Computed values

Task: estimate the r2SCAN with HSE06 band edges result for K on Ba's site in BaSi2O5 (Pnma) (remark: further charges may be stable).
Answer: zero-phonon line for electron capture in charge state 0 4.78 eV, Franck-Condon shift d_FC for capture of an electron by a center of charge 0 1.45 eV, mean phonon energy ħω for electron capture at q = 0 80 meV, classical barrier for nonradiative electron capture in the 0 charge state 1.91 eV, PL peak position for radiative electron capture by the 0 charge state 3.33 eV and emission linewidth at 300 K for electron capture by the 0 charge state 0.84 eV

Task: estimate the r2SCAN with HSE06 band edges result for Cl on O's site in pre-perovskite PbTiO3 (I4/m) (site 8h at 0.26 0.55 0).
Answer: zero-phonon transition energy for hole capture by the q = 0 defect 2.80 eV, d_FC (hole capture, initial charge state 0) 0.75 eV, mean phonon energy ħω for hole capture at q = 0 76 meV, lower bound to the Huang-Rhys S factor for hole capture at a centre in charge state 0 9.9, classical nonradiative hole-trapping barrier (defect charge 0 before capture) 1.39 eV and luminescence band maximum for radiative capture of a hole by the defect with charge 0 2.04 eV